We ran r²SCAN on r²SCAN+rVV10 geometries on a C atom (bonded to 3 H and N; one of 6 alike) of intact adsorbed HfCp(NMe2)3 on clean Mo(110) surface (surface coverage 0.89 nm⁻²) and found that its Q$_{Bader}$ of C (ground state) is 0.29 e, its final-state Bader charge of C, including the core-hole charge is -0.80 e, its gain in QTAIM electron population of the adsorbate due to the core hole (exaggerates the charge transfer) is 0.61 and its peak-to-peak variation of the initial-state carbon 1s shift among like atoms is 0.37 eV.
We ran HSE06 hybrid DFT on O$_\text{i}$ in C-type Y$_2$O$_3$ (charge -1, spin 1/2, about C1 symmetry, nucleus: Y with 7 O at 2.26 to 2.38 Å, 2.26 Å from the atom with the most spin, mean of 2 alike) (remark: this charge is never the stable one) and found that its spin density integrated over the atom's Voronoi cell is -0.007 electrons, its spin-up minus spin-down s occupation in the atom's PAW sphere is -0.002 electrons, its p-projected spin magnetization within the atom's PAW sphere is -0.003 electrons, its atomic d spin population ρ$_d$ (PAW sphere) is -0.009 electrons and its atomic f spin population ρ$_f$ (PAW sphere) is 0.001 electrons.
When S substitution for Al at the (112)[1$\bar{1}$0] symmetric tilt GB in CuAl$_2$ (θ phase) (substituted for Al where the boundary is most open, one solute atom per 0.83 nm² of grain boundary) is calculated with r2SCAN meta-GGA (remark: not checked against measurements; the solute relaxes over 1 Å off that site), the segregation energy relative to a substitutional site in bulk CuAl$_2$ (negative = favorable segregation) is -0.17 eV.
We ran HSE06 (partly with r²SCAN force constants) + T-matrix and Boltzmann transport on La on Ga's site in beta-Ga2O3 (C2/m) (octahedral Ga site, neutral, 1e20 defects/cm³) (remark: the same calculation in r2SCAN missed its lab check) and found that its mode-averaged phonon-defect scattering rate at 1.5 THz with only the interatomic force constants (IFCs) perturbed is 16 ns⁻¹, its mode-averaged phonon-defect scattering rate at 2 THz with only the interatomic force constants (IFCs) perturbed is 73 ns⁻¹, its mode-averaged phonon-defect scattering rate at 3 THz with only the interatomic force constants (IFCs) perturbed is 59 ns⁻¹, its mode-averaged phonon-defect scattering rate at 4 THz with only the interatomic force constants (IFCs) perturbed is 97 ns⁻¹ and its mode-averaged phonon-defect scattering rate at 6 THz with only the interatomic force constants (IFCs) perturbed is 79 ns⁻¹.
We ran GGA-PBEsol on diffusion of the Co self-interstitial along the coincidence interface of B20 CoSi(001) with Ru(0001) (matched at 5:15 surface cells, rotated by 11.6°, Ru strained by 2.5% and -1.4%) (remark: the same calculation in r2SCAN missed its lab check; an idealized interface; the defect's lowest form includes an antisite, and might come apart; not relaxed in its magnetic state; the interface was relaxed in a higher electronic state) and found that its migration barrier E$_m$, [100] direction is 1.53 eV, its migration barrier E$_m$, [010] direction is 1.53 eV, its lowest activation energy for migration along the boundary minus that in the bulk is 0.24 eV and its migration barrier in the easiest direction minus the bulk's, plus the segregation energy is -2.57 eV.
We ran transition-state theory on HSE06-D3(BJ)//r²SCAN+rVV10 on the reaction O-H* + Hf(MeCp)2Me(OMe) → O-Hf(MeCp)2(OMe)* + CH4 (Hf(MeCp)2Me(OMe) = methoxo(methyl)bis(methylcyclopentadienyl)hafnium) at a full inhibitor layer of acetic acid (bound by AcOH + OH* → C2H3O2* + H2O; 6.7 per nm²), less one molecule per cell, on non-crystalline HfO$_2$ with 6.7 surface OH groups per square nanometer (1.19 nm² supercell, gas pressure 10 Pa) (remark: not checked against measurements; a lower path may exist; a spectator ligand has slipped on or left its metal; a surface atom is drawn up, over an unknown barrier; an unconfirmed saddle; one patch of a glass that a learned potential made; with estimated vibrations) and found that its log10 of net reaction events per site per second at 150 °C, disregarding competing reactions is -17.7, its log10 of net reaction events per site per second at 250 °C, disregarding competing reactions is -15.2 and its log10 of net reaction events per site per second at 350 °C, disregarding competing reactions is -13.6.
We ran r²SCAN with a full core hole on an O atom (neighbours Ga at 1.85 Å (which has 4 O), Ga at 1.87 Å (5 O), Ga at 2.07 Å (5 O)) in a-In–Ga–Zn–O with cation ratio In:Ga:Zn = 2:2:1 (undefected host, quenched structure no. 3, broadening width 1 eV, energies corrected to reproduce the experimental peak in ZnO) (remark: such values missed their lab check; a learned potential made the glass) and found that its leading-edge position of the O K-edge XAS at σ$_{abs}$ = 0.25 Mb is 532.56 eV, its normalized first moment of the O K-edge XAS spectrum over 528–548 eV is 538.60 eV, its energy of the 1st of 4 peaks in the oxygen K-edge X-ray absorption spectrum is 534.8 eV, its energy of the 2nd of 4 peaks in the O K-edge XANES is 538.3 eV, its O K-edge XANES peak position (peak 3 of 4) is 540.4 eV and its location of the 4th of 4 maxima in the O K-edge absorption cross-section is 545.7 eV.
We ran rev-vdW-DF2//r²SCAN+rVV10 on the reaction 1/2 H2(g) → H(surface) on initially bare Ru(0001), after adsorbing 11.9 H per nm² (0.76 nm² cell) (remark: r2SCAN+rVV10 missed its lab check) and found that its avg. reaction energy, zero to current coverage is -0.57 eV and its average reaction energy from 7.9 per nm² to this coverage is -0.54 eV.
We ran ωB97M-V//r²SCAN+rVV10 on the reaction Mo(CO)6 → Mo(CO)5* + CO at a full inhibitor layer of butanoic acid (bound by nPrCOOH + OH* → C4H7O2* + H2O; 4.5 per nm²), less one molecule per cell, on non-crystalline Al$_2$O$_3$ with 7.2 surface OH groups per square nanometer (1.11 nm² of surface per supercell) (remark: not checked against measurements; an unconfirmed saddle; one patch of a glass that a learned potential made; the reference layer relaxed to a lower form; the slab has a lower form) and found that its transition-state energy relative to the separated reactants is 0.99 eV and its energy barrier with respect to the adsorbed state is 1.97 eV.
When the gas-phase fragmentation of LaHCl$_2$⁺ to Cl⁺ and neutral LaHCl is calculated with ωB97M-V//ωB97X-D3(BJ) (remark: not checked against measurements), the D(0 K) is 9.60 eV.
We ran r²SCAN+rVV10 on the reaction aniline → C6H6N* + H* (by C-H scission) on bare NiAl(110) (0.92 nm² cell) and found that its q$_{Bader}$ of the reacting C atom at the transition state is -0.18 e and its q$_{Bader}$ of the reacting H atom at the transition state is -0.12 e.
We ran r2SCAN meta-GGA on near-interfacial V_O in an amorphous SiO$_2$/InGaZnO$_4$ bilayer, both layers amorphous (0.8 Å into the amorphous InGaZnO4 from interface 1, total charge +1, reaction: H in the O vacancy → the vacancy + H on a nearby anion) (remark: one path at one site in one model; not checked against measurements) and found that its E$_a$,fwd is 2.10 eV, its reverse reaction barrier is 0.13 eV and its energy of the final state relative to the initial state is 1.97 eV.
When the gas-phase oxidative addition RhCp + HCl → RhHCpCl is calculated with ωB97X-D3(BJ), the r_Cl–H (broken bond, product geometry) is 2.66 angstrom, the BO_Mayer(Cl–H) of the broken bond in the product is 0.03, the length of the newly formed Rh–Cl bond in the product is 2.25 angstrom, the MBO of the newly formed Rh–Cl bond in the product is 0.88, the length of the newly formed Rh–H bond in the product is 1.55 angstrom and the MBO of the newly formed Rh–H bond in the product is 0.91.
We ran r2SCAN meta-GGA on C$_\text{i}$ in beta-Si$_3$N$_4$ (P6$_3$/m, hexagonal) (Cs-symmetric defect, net charge -1) and found that its carbon–nitrogen bond distance in the defect center is 1.479 angstrom and its total magnetic moment (spin contribution) is 1 Bohr magnetons.
When gaseous PHEt⁻ (singlet, anion of: ethylhydridophosphorus) is calculated with ωB97X-D3(BJ), the centre-to-ligand P–H distance is 1.433 angstrom, the centre-to-ligand P–C distance is 1.884 angstrom and the C–P–H interatomic angle is 95 deg.
We ran r²SCAN+rVV10 on SiMe3(OEt) adsorbed on Co(0001), with a full layer of H in fcc hollows (intact molecule, surface coverage 1.19 nm^-2) and found that its total Bader charge summed over the adsorbate atoms, net of nuclear charge is -0.02 e, its Φ(with adsorbate) − Φ(without adsorbate) is -0.41 eV and its adsorbate spin magnetic moment from Hirshfeld partitioning (absolute value) is 0.00 Bohr magnetons.
When an O atom (bonded to 2 In, 1 Ga and 1 Zn at 1.89 to 2.33 Å) in amorphous InGaZnO4 (cooled at 270 K/ps) (defect-free, quenched sample 4) is calculated with HSE06 on r²SCAN geometries (remark: such values missed their lab check; a learned potential made the glass), the ¹⁷O NMR quadrupolar coupling parameter C_Q is 3.17 MHz.
We ran optB88-vdW//rev-vdW-DF2 on SiClN(CH$_3$)$_2$* → N(CH$_3$)$_2$* + SiCl* on Si-terminated tetragonal MoSi$_2$(112) (remark: the same calculation in rev-vdW-DF2 missed its lab check) and found that its intrinsic activation energy of the surface step, from the adsorbed reactant is 0.22 eV.
We ran PBEsol ΔSCF on r²SCAN+rVV10 geometries on a C atom (in C16H41HfN4; bonded to 3 H and C; C-C 1.53 Å; one of 7 alike) of reacted Hf(NEt2)4 (turned into C16H41HfN4 (with H from the slab, on O)) on amorphous SiO2 with 4.1 OH per nm² (coverage 0.34 per nm²) (remark: its lab check passed, but had no case like this; one small patch, and a learned potential made the glass; the surface is metastable, as it has a lower form; other products may be lower) and found that its C 1s BE (vs. E$_{vac}$ of the adsorbate-free surface, one-point calibration to experiment) is 290.23 eV.
We ran rev-vdW-DF2 on solid Mo(C6H9)(C5H5)(CO)2 (C6H9 has SMILES C1=CCCC[CH-]1) (molecular solid in P21/c, primitive cell of 4 formula units, assumed to pack like the corresponding chromium compound) and found that its density is 1.739 g cm⁻³ and its unique-axis lattice constant is 7.508 angstrom.
We ran rev-vdW-DF2//r²SCAN+rVV10 on the removal of one surface atom as CuCl(g) on initially bare Cu(100), after adsorbing 1.0 Cl per nm² (1.01 nm² cell) (remark: not checked against measurements; an upper bound) and found that its removal energy at the easiest site found, with any ligands taken from the surface is 3.83 eV.
When H/RuAl(100) adlayer system with atomic H on the Al termination (slab area 1.07 × 10⁻¹⁴ cm² per cell) is calculated with r²SCAN+rVV10//rev-vdW-DF2 (remark: not checked against measurements), the E$_f$ per adsorbate at 0.9 nm⁻² (average, referenced to H$_2$(g)) is -0.10 eV, the E$_f$ per adsorbate at 13.0 nm⁻² (average, referenced to H$_2$(g)) is -0.27 eV, the E$_f$ per adsorbate at 16.7 nm⁻² (average, referenced to H$_2$(g)) is -0.27 eV, the E$_f$ per adsorbate at 20.5 nm⁻² (average, referenced to H$_2$(g)) is -0.28 eV, the E$_f$ per adsorbate at 22.3 nm⁻² (average, referenced to H$_2$(g)) is -0.25 eV and the E$_f$ per adsorbate at 23.3 nm⁻² (average, referenced to H$_2$(g)) is -0.23 eV.
When BBr$_3$ on W(110) is calculated with rev-vdW-DF2 (remark: this method missed its lab check on binding energies; some starts fell apart, so it may be short-lived), the ΔG$_{ads}$ (harmonic approximation, 200 °C, 10 Pa) is 0.47 eV, the ΔG$_{ads}$ (harmonic approximation, 300 °C, 10 Pa) is 0.72 eV and the ΔG$_{ads}$ (harmonic approximation, 400 °C, 10 Pa) is 0.96 eV.
When the reaction Al(Me-amd)Cl2* → AlCl2* + Me-amd* on Al/Rh-terminated RhAl(110) (Me-amd: N,N'-dimethylacetamidinate) is calculated with RPBE//rev-vdW-DF2, the intrinsic activation energy of the surface step, from the adsorbed reactant is 0.04 eV and the saddle-point energy with respect to the gaseous reactant is 0.13 eV.